First-principles data

r2SCAN with HSE06 band edges gives the a-SiO2/OsTi interface (remark: a learned potential made the glass; doubtful) a Schottky barrier Φp of 5.39 eV. r2SCAN with hybrid band edges gives the interface between a-Y0.6Ti0.4O1.7 and 4H-SiC (remark: a learned potential made the glass) a VBO (4H-SiC relative to Y0.6Ti0.4O1.7) of 2.45 eV. r2SCAN with hybrid band edges gives the interface between a-Al2Mg2O5 and GaN (remark: a learned potential made the glass) a VBO (GaN relative to Al2Mg2O5) of 1.55 eV. r2SCAN with HSE06 band edges gives the a-HfO2/TiY interface (remark: a learned potential made the glass; doubtful) a Schottky barrier Φp of 4.57 eV. r2SCAN with HSE06 band edges predicts that AlSb on amorphous ZrO2 (remark: a learned potential made the glass; doubtful) has a Schottky barrier Φp of 4.20 eV. r2SCAN+rVV10 with HSE06 band edges predicts that Pt(111) (Fm-3m) on a PbS(111) (Fm-3m) substrate, coincidence cell 4 (remark: this method failed a lab check: a barrier's change between two metals on one substrate) has a Schottky barrier Φp of -0.0128 eV. r2SCAN with HSE06 band edges predicts that the a-ZrO2/GaZr interface (remark: a learned potential made the glass; doubtful) has a Schottky barrier Φp of 4.06 eV. r2SCAN with HSE06 band edges gives the a-ZrO2/ReTa interface (remark: a learned potential made the glass; doubtful) a Schottky barrier Φp of 3.94 eV.